DFT results

Formula	System	Method	Remark	Gallium-71 quadrupolar coupling C_Q [MHz]
amorphous In-Ga-Zn-O (In:Ga:Zn = 1:1:2)	Ga atom (bonded to 4 O; 3.56 Å from the defect) at an O vacancy holding two H (charge +2; as one H on metal and a hydroxyl; the missing O was bonded to 1 In, 1 Ga and 2 Zn; nearest metals In at 2.0 Å, Zn at 2.2 Å, Zn at 2.4 Å, Ga at 2.6 Å and Zn at 3.5 Å)	HSE06 on r2SCAN geometries	such values missed their lab check; a learned potential made the glass; includes a lasting rearrangement of the glass	26.8